Simulation summary

Q: What does optB86b-vdW give for sodium thallium oxide (NaTlO) (C2/m)?
A: The ΔEf is -1.04 eV per atom.

Task: estimate the DFT-r2SCAN result for interstitial H in Ti4MoC4 (I4/m).
Answer: interstitial hydrogen binding energy 0.76 eV, ΔV on adding one H atom -0.2 Å3 and H-induced change in net cell magnetic moment (one atom added) 0.00 μ_B